DFT results

Crystal; Case; Theory; Kinetic energy of the MoBr along the normal (at 164.98 fs) [eV]; Kinetic energy of the MoBr along the normal (at 207.86 fs) [eV]; Kinetic energy of the MoBr along the normal (at 269.58 fs) [eV]; Kinetic energy of the MoBr along the normal (at 364.18 fs) [eV]
initially bare Mo(110), then modified (added Br: 7.2 per nm²); recoil ejection of MoBr from the surface, kick along the outward normal to the group MoBr as a whole with ligands that it shared with its neighbours, which has 10 Mo-Mo, 1 Mo-Br and 2 Br-Mo bonds to the surface and whose Mo lies 2.07 Å below the highest atom, 0.84 nm² cell at 0 K, one trajectory after a recoil of 11.04 eV; r2SCAN molecular dynamics; 1.33; 0.81; 0.49; 0.09